We ran r2SCAN+rVV10 on RbCa2AsBr2 [P-3m1] and found that its shear modulus is 17 GPa and its elastic modulus (E) is 44 GPa. We ran r2SCAN+rVV10 on elpasolite Cs2NaScBr6 and found that its shear modulus is 13 GPa and its elastic modulus (E) is 33 GPa. When In2AlN3 [I-4m2] is calculated with r2SCAN+rVV10, the shear modulus is 71 GPa and the elastic modulus (E) is 187 GPa. We ran r²SCAN on Zn5Te4Se [P21] and found that its shear modulus is 26 GPa and its elastic modulus (E) is 66 GPa. We ran r²SCAN on MgGeS2 [R-3m] and found that its shear modulus is 47 GPa and its elastic modulus (E) is 117 GPa. We ran r²SCAN on Ag3Mg6ZnAl2Te12 [I-42m] and found that its shear modulus is 10 GPa and its elastic modulus (E) is 27 GPa. When Pt11Ge6 [C222] is calculated with r²SCAN, the shear modulus is 45 GPa and the elastic modulus (E) is 125 GPa. We ran r²SCAN on Na3CrGe12Te16 [R3m] and found that its shear modulus is 15 GPa and its elastic modulus (E) is 38 GPa. We ran r²SCAN on Cs2Rb2Ge4Nb2O15 [C2] and found that its shear modulus is 24 GPa and its elastic modulus (E) is 62 GPa. We ran r2SCAN+U+rVV10 on nickel(II) metavanadate (NiV2O6) [C2/m] and found that its shear modulus is 55 GPa and its elastic modulus (E) is 139 GPa. When half-Heusler TiFeSb is calculated with r²SCAN, the shear modulus is 65 GPa and the elastic modulus (E) is 160 GPa. When LiMgRhSn [F-43m] is calculated with r2SCAN+rVV10, the shear modulus is 49 GPa and the elastic modulus (E) is 126 GPa. We ran r²SCAN on Y2Ta3Ge4 [Pnma] and found that its shear modulus is 94 GPa and its elastic modulus (E) is 231 GPa. When KHf8B18 [P6/mmm] is calculated with r²SCAN, the shear modulus is 182 GPa and the elastic modulus (E) is 424 GPa. When Zn3(OH)2Se2 [Fdd2] is calculated with r2SCAN+rVV10, the shear modulus is 22 GPa and the elastic modulus (E) is 60 GPa. When Pb2TiS4 [Pbam] is calculated with r2SCAN+rVV10, the shear modulus is 26 GPa and the elastic modulus (E) is 62 GPa. We ran r2SCAN+U on Ba2Sr2NiFeMo2O12 [Pmmm] and found that its shear modulus is 58 GPa and its elastic modulus (E) is 153 GPa. We ran r²SCAN on Y2Ir6Be [Fm-3m] and found that its shear modulus is 95 GPa and its elastic modulus (E) is 249 GPa. When CdZnSn2N4 [Pc] is calculated with r2SCAN+rVV10, the shear modulus is 58 GPa and the elastic modulus (E) is 154 GPa. When ZrCuH [P4/nmm] is calculated with r²SCAN, the shear modulus is 59 GPa and the elastic modulus (E) is 155 GPa. We ran r²SCAN on YCu7O12 [Im-3] and found that its shear modulus is 98 GPa and its elastic modulus (E) is 255 GPa. We ran r2SCAN+rVV10 on RhBi4 [Fddd] and found that its shear modulus is 9 GPa and its elastic modulus (E) is 24 GPa. We ran r²SCAN on Sc2Zr2GeSi2Se [Cmcm] and found that its shear modulus is 70 GPa and its elastic modulus (E) is 174 GPa. We ran r²SCAN on Cu3O4 [C2/m] and found that its shear modulus is 37 GPa and its elastic modulus (E) is 101 GPa. When Sc2RhAu2 [I4/mmm] is calculated with r²SCAN, the shear modulus is 35 GPa and the elastic modulus (E) is 97 GPa. We ran r²SCAN on AgAlF6 [R-3] and found that its shear modulus is 38 GPa and its elastic modulus (E) is 91 GPa. We ran r²SCAN on Nb10ZnAl4 [I4/m] and found that its shear modulus is 62 GPa and its elastic modulus (E) is 164 GPa. We ran r²SCAN on ScTcC2 [R3m] and found that its shear modulus is 174 GPa and its elastic modulus (E) is 427 GPa. We ran r²SCAN on Lu2O2(O2) [C2/m] and found that its shear modulus is 78 GPa and its elastic modulus (E) is 203 GPa. When gadolinium digermanate (Gd2Ge2O7) [P41212] is calculated with r²SCAN, the shear modulus is 54 GPa and the elastic modulus (E) is 144 GPa. When Ni4VO8 [R3m] is calculated with r²SCAN, the shear modulus is 50 GPa and the elastic modulus (E) is 133 GPa. We ran r²SCAN on BaSrCaH4Cl2 [P4/nmm] and found that its shear modulus is 25 GPa and its elastic modulus (E) is 62 GPa.